- dangling bond of O3≡Si• type near the SiO2/Si0.75Ge0.25(110) interface (Si0.75Ge0.25 strained to Si), 4.3 Å into the amorphous SiO2 from interface 2, total charge 0, reaction: Si-H + HCl → Si-Cl + H2: r²SCAN+rVV10 (remark: one path at one site in one model; not checked against measurements) energy of the transition state with respect to a lone neutral passivated site and a free HCl molecule 1.68 eV, E_FS relative to isolated neutral passivated site + HCl(g) -0.82 eV, ΔE(∞), reactants and products each at infinite separation -0.83 eV